Sc3Os2Au [P4/mmm] / r²SCAN / mean atomic volume 17.3 Å3/atom
Sb4Te4Se3S [P1, #1] / PBEsol / isotropic shear modulus μ (Hill approximation) 11.36 GPa / polycrystalline Young's modulus (Hill) 28.96 GPa / highest zone-center phonon frequency of the computed cell 297.4 1/cm / mixing enthalpy with respect to C2/m SbTeSe and C2/m SbTeS 1.989 meV per atom / Poisson's ratio (Voigt–Reuss–Hill average) 0.275 / longitudinal sound velocity vl (polycrystalline) 2.456 km/s
MnVCs2F6 [Fm-3m, #225], fixed Rb2VMnF6 cell / HSE06 / magnetization M 0.20 Bohr magnetons per atom
AgHS [Aem2, #39] / PBEsol+D3(BJ) (remark: doubtful: it relaxed to a cell whose proportions differ from the given one's by over 8%; without LO-TO splitting) / highest Γ-point phonon frequency 2118 1/cm
Ga2O3 [R-3, #148] / PBEsol / low-frequency dielectric constant 14.4; vs measured: Ga2O3 (C2/m): static permittivity = 10 (approximate)
MnCuP4 [P2/m] / AM05 / calculated E_gap 0.00 eV
HfZrO4 [Pmmn], +1.5% shear strain between [010] and [100] / HSE06 / calculated E_gap 5.88 eV
ScInAl2N4 [R3m], +1.5% biaxial strain in the (0001) plane / GAM / mean atomic volume 10.7 Å3/atom
Zr4Si4Se3S [I4mm] / LDA / mean atomic volume 17.3 Å3/atom
ordered AlAs0.5Sb0.5 [P3m1, #156], under an applied pressure of 0.5 GPa / M06-2X / calculated lowest direct bandgap 2.998 eV
InTiSi [Cmcm, #63] / HSE12 / calculated E_gap 0.00 eV
SnNi3 [P63/mmc, #194], uniaxial [1-100] strain of +1.2% / r2SCAN+SOC / near-Fermi-level density of states (DOS, window half-width ≈ 0.2 eV) 0.575 states/eV per atom / strain-induced change in total energy 1.228 meV per atom / uniaxial normal stress (compression negative) 2.531 GPa
Zn2MgSbAs [C2/m, #12] / HSE06 (remark: doubtful: it includes the strain energy of another functional's geometry) / E_form -0.30 eV/atom
Ga2LiCsS4 [I-4, #82] / GAM / mean atomic volume 26.6 Å3/atom
ordered GaP0.4As0.6 [I-4m2, #119], fixed In5P2As3 cell / PET-OMat-S (machine-learned potential) (remark: without LO-TO splitting) / highest Γ-point phonon frequency 268 1/cm
GaAgGeSe4 [I-4, #82] / vdW-DF-C09 / electron effective mass 0.12 m₀
Zn3Pt2La [P6/mmm, #191] / PET-MAD-S 1.6 (machine-learned potential) / isotropic shear modulus μ (Hill approximation) 49.61 GPa / polycrystalline Young's modulus (Hill) 130.5 GPa / elastic stiffness coefficient c11 167.7 GPa / elastic stiffness coefficient c12 81.52 GPa / elastic stiffness coefficient c13 89.52 GPa / elastic stiffness coefficient c33 209.3 GPa
AgPt [P4/nmm], 2 + 2 superlattice / HSEsol+SOC / near-Fermi-level density of states (DOS, window half-width ≈ 0.4 eV) 0.457 states/eV per atom
In3P2N [I-4m2, #119] / PBEsol / calculated E_gap 0.00 eV
PdTaTiHf [P4mm, #99] / HSE06 (remark: doubtful: it includes the strain energy of another functional's geometry) / E_form -0.34 eV/atom
Ag3Au [I4/mmm, #139], (001) in-plane biaxial strain of -2% / PBEsol / mean atomic volume 16.5 Å3/atom
BiCsF4 [P4/mmm, #123] / PBEsol / calculated E_gap 3.51 eV
AgCuYCa [F-43m, #216], fixed CaYAuAg cell / r²SCAN / λ 0.520 / electron mean free path at 300 K 5.584 nm
BiInY6C2 [Fm-3m, #225] / HSE06 / calculated E_gap 0.00 eV